Computed values

Crystal; Symmetry; Method; Remark; Bulk over shear modulus; Longitudinal sound speed [km/s]; Transverse sound speed [km/s]; Mean sound speed [km/s]; Debye temperature [K]; Minimum lattice thermal conductivity [W/(m K)]; experiment
LaCrO3; Pnma; r2SCAN+U; -; 1.88; 6.87; 3.83; 4.27; 558; 1.6; -
Y5GeSe5; C2/m; r2SCAN+rVV10; metallic, and in good metals electrons carry most of the heat; 1.52; 4.88; 2.89; 3.20; 322; 0.68; -
Ba2BiPdO6; C2/m; r²SCAN; -; 3.26; 4.41; 2.06; 2.32; 273; 0.74; -
BaPdPtO6; P312; r²SCAN; -; 2.75; 4.63; 2.29; 2.57; 309; 0.84; -
ZnGa3 intermetallic; P4/mmm; r²SCAN; metallic, and in good metals electrons carry most of the heat; 9.99; 3.26; 0.97; 1.10; 128; 0.44; -
Hf3Zr3MnSb2 (hafnium zirconium manganese antimonide); P-62m; r²SCAN; metallic, and in good metals electrons carry most of the heat; 1.77; 4.59; 2.61; 2.90; 311; 0.71; -
CuMg5Ni2O8 (copper magnesium nickel oxide); P4/mmm; r2SCAN+U; -; 1.69; 8.17; 4.70; 5.22; 741; 2.2; -
CaB4O6F2; P-1; r²SCAN; -; 1.85; 6.08; 3.41; 3.79; 497; 1.4; -
Zr6GeAs3P2; C2/m; r²SCAN; metallic, and in good metals electrons carry most of the heat; 1.74; 5.97; 3.41; 3.79; 417; 0.97; -
Ti3RhAl2N; Fd-3m; r²SCAN; metallic, and in good metals electrons carry most of the heat; 1.63; 7.80; 4.53; 5.03; 629; 1.7; -
Y2PdZn3Al4; P-4m2; r²SCAN; metallic, and in good metals electrons carry most of the heat; 2.11; 5.29; 2.86; 3.19; 360; 0.88; -
V2Pd4Au3 intermetallic; C2/m; r²SCAN; metallic, and in good metals electrons carry most of the heat; 2.90; 4.25; 2.06; 2.32; 276; 0.75; -
Sb (elemental antimony); Pmma; r2SCAN+rVV10; metallic, and in good metals electrons carry most of the heat; 1.45; 3.01; 1.80; 1.99; 191; 0.38; "Sb (R-3m): longitudinal speed of sound 3.4 km/s, Debye temperature 200 K (0 to 300 K, approximate value); Sb (α-As type, R-3m): transverse speed of sound 1800 m/s"
Zr3MnRu4 intermetallic; P4/mmm; r²SCAN; metallic, and in good metals electrons carry most of the heat; 2.12; 5.76; 3.10; 3.46; 404; 1.0; -
TiTa4Nb3; Pmmm; r²SCAN; metallic, and in good metals electrons carry most of the heat; 3.81; 4.41; 1.94; 2.20; 250; 0.68; -
Sr4Ir2Zn3 intermetallic; C2/m; r²SCAN; metallic, and in good metals electrons carry most of the heat; 1.91; 3.08; 1.71; 1.91; 190; 0.40; -